{"formula": "4H-SiC", "case": "vacancy–silicon defect pair (V_C–Si_C), 4H, q = +1, S = 1/2, C(k)–C(k) sites, approx. C1 symmetry", "xc": "r²SCAN on HSE06 geometries", "net unpaired spin on all carbon atoms combined [electrons]": 0.35, "net unpaired spin on all silicon atoms combined [electrons]": 0.65}